Q: What does r²SCAN shifted to the HSE06 gap + SOC give for KBiSnI₆ (space group No. 149)?
A: The calculated onset–gap separation (E_onset − E_gap) is 0.15 eV, the threshold energy for direct absorption of 10 per micrometer is 2.55 eV, the α_direct at λ = 589 nm is 3.7 per μm and the theoretical maximum power conversion efficiency of a 0.5 μm thick solar cell from direct absorption is 24.5 %.

Q: What does r²SCAN shifted to the HSE06 gap give for CaZn₂IrO₆ (space group No. 15)?
A: The calculated onset–gap separation (E_onset − E_gap) is 0.27 eV, the threshold energy for direct absorption of 10 per micrometer is 2.12 eV, the α_direct at λ = 589 nm is 8.2 per μm and the theoretical maximum power conversion efficiency of a 0.5 μm thick solar cell from direct absorption is 20.1 %.